Calculated properties

Compound	Case	Method	Isotropic part of the nitrogen-14 hyperfine tensor [MHz]	Nitrogen-14 anisotropic hyperfine parameter (A∥ − a)/2 [MHz]	CQ(¹⁴N) [MHz]	∫(ρ↑ − ρ↓) dV over the atom's Voronoi cell [electrons]
beta-silicon nitride	N on the Si site (NSi), charge -2, spin 1/2, about C1 symmetry, nucleus: N with 1 N at 1.43 Å and 2 Si at 1.73 to 1.78 Å, 1.43 Å from the atom with the most spin	PBEsol on HSE06 geometries	-3.70	3.80	3.86	0.075